Computed values

| Crystal | Space group | Case | experimental value | Theory | Result |
|---|---|---|---|---|---|
| Al2SeS | P-3m1 | - | - | PBE+D3(BJ) | theoretical density 2.984 g/cm3; nearest-neighbor distance averaged over all atoms 2.382 Å; a 3.638 Å; unit-cell parameter c 16.03 Å; average nearest-neighbor distance at the 4-coordinate Al site 2.429 Å |
| Al8Te3Se3S2 | Pm | - | - | r2SCAN+D3(BJ) | theoretical density 3.535 g/cm3; nearest-neighbor distance averaged over all atoms 2.460 Å; a 6.608 Å; unit-cell edge length b 3.826 Å; angle β between the conventional lattice vectors a and c 90.78 degrees; average nearest-neighbor distance at the 4-coordinate Al site 2.514 Å |
| thiospinel MnSc2S4 | - | +1.6% uniaxial strain along [001] | unstrained MnSc2S4 (spinel, Fd-3m): density = 3.03 g/cm³ (X-ray density, X-ray diffraction) | PBE | theoretical density 3.031 g/cm3; nearest-neighbor distance averaged over all atoms 2.461 Å; shortest Sc–X distance (X in the first shell) 2.587 Å; maximum first-shell bond length around scandium 2.602 Å; average transverse strain -0.585 % |
| AlCo2AuO4 | C2/m | - | - | PBEsol | theoretical density 8.164 g/cm3; nearest-neighbor distance averaged over all atoms 1.916 Å; a 12.01 Å; unit-cell edge length b 2.871 Å; unit-cell parameter c 4.834 Å; angle β between the conventional lattice vectors a and c 97.88 degrees |
| TiZrCa2O6 | Pmm2 | - | - | PBEsol | theoretical density 4.016 g/cm3; nearest-neighbor distance averaged over all atoms 2.000 Å; a 3.904 Å; unit-cell edge length b 7.763 Å; unit-cell parameter c 4.301 Å; average nearest-neighbor distance at the 8-coordinate Ca site 2.603 Å |
| WSnS4 | P2/m | - | - | PBE+D3(BJ) | theoretical density 5.815 g/cm3; nearest-neighbor distance averaged over all atoms 2.437 Å; a 5.486 Å; unit-cell edge length b 3.433 Å; unit-cell parameter c 6.539 Å; angle β between the conventional lattice vectors a and c 92.66 degrees |
| Ir2CoSi6 | P-3m1 | - | - | PBEsol | theoretical density 7.880 g/cm3; nearest-neighbor distance averaged over all atoms 2.358 Å; a 3.893 Å; unit-cell parameter c 9.824 Å; average nearest-neighbor distance at the 8-coordinate Ir site 2.449 Å |
| Ti2CGe MAX phase | - | - | density = 5.68 g/cm³ (theoretical density from lattice parameters), a = 3.078, c = 12.934 Å (298 K) | r2SCAN | theoretical density 5.621 g/cm3; nearest-neighbor distance averaged over all atoms 2.277 Å; a 3.088 Å; unit-cell parameter c 12.91 Å; average nearest-neighbor distance at the 12-coordinate Ge site 2.910 Å |
| hexagonal zinc telluride | P63mc | - | a = 4.31, c = 7.09 Å (wurtzite, 298 K); ZnTe (F-43m): density = 5.636 g/cm³ (300 K) | PBEsol | theoretical density 5.725 g/cm3; nearest-neighbor distance averaged over all atoms 2.628 Å; a 4.282 Å; unit-cell parameter c 7.050 Å; average nearest-neighbor distance at the 4-coordinate Te site 2.629 Å |
| Pd3TiSi3Ge | Pm | - | - | PBE | theoretical density 7.027 g/cm3; nearest-neighbor distance averaged over all atoms 2.511 Å; a 5.929 Å; unit-cell edge length b 3.146 Å; unit-cell parameter c 6.638 Å; angle β between the conventional lattice vectors a and c 90.60 degrees |
| RuZrBa2O6 | P4/mmm | - | - | r2SCAN | theoretical density 6.706 g/cm3; nearest-neighbor distance averaged over all atoms 2.199 Å; a 4.119 Å; unit-cell parameter c 8.216 Å; average nearest-neighbor distance at the 12-coordinate Ba site 2.910 Å |
| Co2SSe | P4mm | - | - | PBE+D3(BJ) | theoretical density 5.998 g/cm3; nearest-neighbor distance averaged over all atoms 2.194 Å; a 3.598 Å; unit-cell parameter c 4.895 Å; average nearest-neighbor distance at the 8-coordinate Co site 2.388 Å |
| Cu3Au-type AuAg3 | - | - | - | LDA | theoretical density 13.37 g/cm3; nearest-neighbor distance averaged over all atoms 2.838 Å; a 4.013 Å; average nearest-neighbor distance at the 12-coordinate Au site 2.838 Å |
| Cd3MgO4 | P3m1 | - | - | PBEsol | theoretical density 5.804 g/cm3; nearest-neighbor distance averaged over all atoms 2.109 Å; a 3.508 Å; unit-cell parameter c 11.43 Å; average nearest-neighbor distance at the 4-coordinate Cd site 2.181 Å |
| AlScLu2O6 | P4/mmm | - | - | PBEsol | theoretical density 7.869 g/cm3; nearest-neighbor distance averaged over all atoms 2.009 Å; a 5.336 Å; unit-cell parameter c 3.838 Å; average nearest-neighbor distance at the 12-coordinate Lu site 2.684 Å |
| GaAlAs2 | Cm | - | - | r2SCAN | theoretical density 4.482 g/cm3; nearest-neighbor distance averaged over all atoms 2.453 Å; a 20.77 Å; unit-cell edge length b 4.003 Å; unit-cell parameter c 6.591 Å; angle β between the conventional lattice vectors a and c 90.00 degrees |